First-principles data

| Crystal | System | Method | Energy of S = 1/2 above S = 5/2 [kJ/mol] | Energy of S = 3/2 above S = 5/2 [kJ/mol] |
|---|---|---|---|---|
| gaseous Fe(C9H15O2)3 (C9H15O2 has SMILES CCCCC(C(C)=O)=C(C)[O-]) | from the crystal structure (P-1, Z = 2, primitive cell), Co-analogue packing assumed (hypothetical) | r²SCAN on geometries relaxed in each spin | 21 | 63 |